Crystal  Space group  Theory  Bulk modulus K [GPa]
InPbCaLiSe₄  #74  r2SCAN  52
GaIn₂Ni₃  #187  r2SCAN  126
Sr3BiN  Pm-3m  r2SCAN  48
Rh₃SmO₆  #12  r2SCAN  145
Na2SeS4  Pnma  r2SCAN  18
Al₆Ga₆PdNd₄  #229  r2SCAN  83
Be₂CsI₅  #157  r2SCAN  10
TiPt₂O₆  #12  r2SCAN  181
VTl₃O₅  #129  r2SCAN+U  65
SnCdYSbO₇  #74  r2SCAN  180
Al₂HgSi₃As₄  #5  r2SCAN+rVV10  77
BaCa4Ge2N6  C2/m  r2SCAN  87
NiY₃LaTe₄  #160  r2SCAN  65
NaK₂Sb  #216  r2SCAN+rVV10  19
tristrontium tungstate  #88  r2SCAN+U  106
GaFe₂NiTe₂  #194  r2SCAN  36